Computed values

Calculations on ZnCdTe$_2$ (P3m1) with r2SCAN shifted to the HSE06 gap + SOC yield a calculated onset above band gap of 0.17 eV, an onset of direct absorption at 10 per μm of 2.98 eV, a direct absorption at 589 nm of 2.9 per μm and an efficiency of an ideal solar cell 0.5 μm thick by direct absorption of 26.4 %.
Calculations on Ca6Au2N3Cl (P-3m1) with r2SCAN shifted to the HSE06 gap yield a calculated onset above band gap of 0.17 eV, an onset of direct absorption at 10 per μm of 1.97 eV, a direct absorption at 589 nm of 17 per μm and an efficiency of an ideal solar cell 0.5 μm thick by direct absorption of 26.6 %.
Calculations on TlSr2AtO6 (R3) with r2SCAN shifted to the HSE06 gap + SOC yield a calculated onset above band gap of 0.84 eV, an onset of direct absorption at 10 per μm of 2.30 eV, a direct absorption at 589 nm of 0.00 per μm and an efficiency of an ideal solar cell 0.5 μm thick by direct absorption of 9.4 %.
Calculations on RaCl4 (C2/m) with r2SCAN+rVV10 shifted to the HSE06 gap yield a calculated onset above band gap of 0.09 eV, an onset of direct absorption at 10 per μm of 3.93 eV, a direct absorption at 589 nm of 0.00 per μm and an efficiency of an ideal solar cell 0.5 μm thick by direct absorption of 0.1 %.
Calculations on CeIn2PuSe4 (P2/m) with r2SCAN+rVV10 shifted to the HSE06 gap yield a calculated onset above band gap of 0.02 eV, an onset of direct absorption at 10 per μm of 2.84 eV, a direct absorption at 589 nm of 1.4 per μm and an efficiency of an ideal solar cell 0.5 μm thick by direct absorption of 19.0 %.
With r2SCAN+rVV10 shifted to the HSE06 gap, we obtain for HgZn3Se4 (Pmn21) a calculated onset above band gap of 0.07 eV, an onset of direct absorption at 10 per μm of 3.12 eV, a direct absorption at 589 nm of 4.3 per μm and an efficiency of an ideal solar cell 0.5 μm thick by direct absorption of 26.5 %.
Calculations on CaGeP2 (C2/c) with r2SCAN shifted to the HSE06 gap yield a calculated onset above band gap of 0.33 eV, an onset of direct absorption at 10 per μm of 2.29 eV, a direct absorption at 589 nm of 4.8 per μm and an efficiency of an ideal solar cell 0.5 μm thick by direct absorption of 22.6 %.
Calculations on Ir$_2$HgO$_6$ (C2/m) with r2SCAN shifted to the HSE06 gap yield a calculated onset above band gap of 0.03 eV, an onset of direct absorption at 10 per μm of 1.03 eV, a direct absorption at 589 nm of 76 per μm and an efficiency of an ideal solar cell 0.5 μm thick by direct absorption of 29.8 %.